thallium indium disulfide-III
functional: DFT (r2SCAN)
band-gap shift per unit pressure: -68.7 meV/GPa
calculated band gap volume deformation potential: 3.67 eV
modulus of hydrostatic compression: 53.4 GPa

AgGeSbO5 (C2/c)
functional: DFT (r2SCAN)
single-crystal elastic constant C46: 17.0 GPa